compound	symmetry	method	density of states effective mass for electrons [m_e]	electron effective density of states (Nc) at 300 K [cm^-3]	CB1–CB2 separation within the CBM spin channel [eV]	absolute energy difference between the majority- and minority-spin conduction band edges [eV]	mh* [m_e]	hole DOS effective mass [m_e]
Ba4YCo3O12	Cm, no. 8	r2SCAN+U	8.5	6.2e+20	0.21	0.81	4.2	4.5